DFT results

| formula | symmetry | theory | largest altermagnetic splitting between spin-up and spin-down bands [eV] | average altermagnetic (AM) splitting of opposite-spin bands [eV] | altermagnetic (AM) stabilisation energy ΔE = min(E_non-AM) − min(EAM) [meV per magnetic atom] |
|---|---|---|---|---|---|
| AlFeH2O4 | No. 43 | r2SCAN+rVV10 | 0.40 | 0.097 | 80.5 |
| LiNbO3-type LiO3Os | - | r2SCAN | 0.30 | 0.054 | 114.9 |